Calculated properties

MnFe7 (Fm-3m), on the lattice of MnNi7
functional: HSE03
net moment: 3.01 μB/atom